Simulation summary

crystal, symmetry, case, theory, remark, result
tetragonal ordered ZnS0.8Te0.2, I-4m2, -, PET-OMat-S (machine-learned potential), -, lowest optical phonon at the zone centre (negative if imaginary) 47.40 cm⁻¹
trigonal ordered CdCl1.5Br0.5, P3m1, -, PBE+D3(BJ), -, lowest optical phonon at the zone centre (negative if imaginary) 20.61 cm⁻¹; mean electronic relative permittivity 3.671
tetragonal zirconium oxide, P42/nmc, +2% axial strain in the [001] direction, rigid-ion Morse (force field), doubtful, lowest optical phonon at the zone centre (negative if imaginary) 415.2 cm⁻¹
orthorhombic WNb, Cmmm, 3 GPa, DFT-PBE, -, lowest optical phonon at the zone centre (negative if imaginary) 164.3 cm⁻¹